We ran MVS on a two-dimensional structure of Hf3TiS4Se4 [Cm, #8] (1L nanosheet) and found that its mh* (harmonic average over directions) is 0.215 m0. We ran AM05 on a bismuth-for-germanium substitution in YAlGeO5 [Pbam, #55] (site fraction 1/4) (remark: doubtful) and found that its net μ_spin per cell is 0.499 μB and its highest spin magnetic moment among all atomic sites is 0.092 μB. When a neutral P vacancy (site 2 of 2) in Al3N2P [Cm] (36-atom cell) is calculated with r2SCAN, the net μ_spin per cell is 1 μB and the highest spin magnetic moment among all atomic sites is 0.087 μB. When a (110)-oriented surface of intermetallic NbRh [Pmma, #51] (d_slab = 5.1 Å) is calculated with HSE06, the work function Φ is 3.99 eV. We ran r2SCAN on the (010) surface of Cs2NiPo2 [Immm] (4.2 Å film) and found that its surface energy σ is 0.40 J/m^2. We ran r2SCAN on a magnesium-for-sodium substitution in NaO4I [C2/c, #15] (site fraction 1/4) and found that its a-axis length is 7.246 Å, its length of lattice vector b is 11.85 Å, its lattice parameter c is 5.165 Å, its average distance from the impurity site to the 8 nearest atoms is 2.348 Å and its ΔV/V (per-atom volumes) is -5.036 %. When a (010)-oriented surface of rubidium iridium oxide Rb4IrO4 [C2/m, #12] (d_slab = 12.9 Å) is calculated with HSE03, the total magnetic moment per atom is 0.33 μ_B/atom. When an arsenic-for-selenium substitution (site 3 of 3) in magnesium cadmium selenide Mg2CdSe3 [Cc, #9] (doped with 5.56% arsenic) is calculated with PBE0-1/3 (remark: doubtful), the computed largest Eg near the Fermi energy is 2.247 eV.